* CH$_{3}$N(CH$_{3}$)CH$_{2}$CHNCH$_{3}$ adsorbed on the Al-terminated NiAl(100) surface: optB88-vdW//rev-vdW-DF2 (remark: the same calculation in rev-vdW-DF2 missed its lab check on binding energies) adsorption Gibbs free energy ΔG$_{ads}$(T, p) at T = 200 °C and p = 10 Pa, harmonic approximation -1.92 eV, adsorption Gibbs free energy ΔG$_{ads}$(T, p) at T = 300 °C and p = 10 Pa, harmonic approximation -1.59 eV, adsorption Gibbs free energy ΔG$_{ads}$(T, p) at T = 400 °C and p = 10 Pa, harmonic approximation -1.26 eV
* AlH$_{2}$(N,N′-dimethylacetamidinato) adsorbate on Al/Ru-terminated RuAl(110), Me-amd: N,N'-dimethylacetamidinate: RPBE//rev-vdW-DF2 (remark: the same calculation in rev-vdW-DF2 missed its lab check on binding energies) adsorption Gibbs free energy ΔG$_{ads}$(T, p) at T = 200 °C and p = 10 Pa, harmonic approximation -1.75 eV, adsorption Gibbs free energy ΔG$_{ads}$(T, p) at T = 300 °C and p = 10 Pa, harmonic approximation -1.48 eV, adsorption Gibbs free energy ΔG$_{ads}$(T, p) at T = 400 °C and p = 10 Pa, harmonic approximation -1.22 eV
* CH$_{3}$NC(CH$_{3}$)NCH$_{2}$ adsorbed on the Al-terminated Ni$_{2}$Al$_{3}$(10-11) surface: r²SCAN+rVV10//rev-vdW-DF2 (remark: the same calculation in rev-vdW-DF2 missed its lab check on binding energies) adsorption Gibbs free energy ΔG$_{ads}$(T, p) at T = 200 °C and p = 10 Pa, harmonic approximation -2.80 eV, adsorption Gibbs free energy ΔG$_{ads}$(T, p) at T = 300 °C and p = 10 Pa, harmonic approximation -2.49 eV, adsorption Gibbs free energy ΔG$_{ads}$(T, p) at T = 400 °C and p = 10 Pa, harmonic approximation -2.18 eV